1. tetragonal KScN2I2 [P4/mbm]: TPSS DOS within ~0.4 eV of EF 0.373 states/eV per atom
2. rhombohedral ordered Hf0.8Zr0.2N [R-3m], ε_biax = -0.5% in the (0001) plane: DFT (PBEsol) relative change in the (0001) interplanar spacing 0.453 %